## VSi2O6 (space group #15)
CHGNet 0.3.0 (machine-learned potential) results
remark: without LO-TO splitting
top zone-centre optical mode: 969 cm⁻¹

## intermetallic Ti3ZnAl (space group #63)
PBEsol results
remark: without LO-TO splitting
top zone-centre optical mode: 333 cm⁻¹

## Hg2Zn3Se4Te (space group #44)
PBEsol results
remark: without LO-TO splitting
top zone-centre optical mode: 212 cm⁻¹

## YScRhPt (space group P4mm)
PET-OMAD-S (machine-learned potential) results
remark: without LO-TO splitting
top zone-centre optical mode: 259 cm⁻¹

## HgZn2S2Te (space group #44)
Stillinger-Weber (force field) results
remark: without LO-TO splitting
top zone-centre optical mode: 444 cm⁻¹

## intermetallic IrRh2In4 (space group #166)
PBEsol results
remark: without LO-TO splitting
top zone-centre optical mode: 198 cm⁻¹

## Sr2SeBr2 (space group #166)
vdW-DF-C09 results
remark: without LO-TO splitting
top zone-centre optical mode: 179 cm⁻¹

## PbCdSTe (space group #160)
PET-OMat-S (machine-learned potential) results
remark: without LO-TO splitting
top zone-centre optical mode: 168 cm⁻¹